DFT results

OH-terminated amorphous SiO2 (4.1 OH nm⁻²), O atom (bonded to Mo) of intact adsorbed MoOCl4, adsorption density 0.69 nm⁻² | PBEsol ΔSCF on r2SCAN+rVV10 geometries (remark: its lab check passed, but had no case like this; one small patch, and a learned potential made the glass; the surface is metastable, as it has a lower form) | O 1s XPS peak position on a binding-energy scale zeroed at the adsorbate-free surface's vacuum level and calibrated with one measured line: 537.92 eV | O 1s binding energy shift relative to the substrate peak: -0.24 eV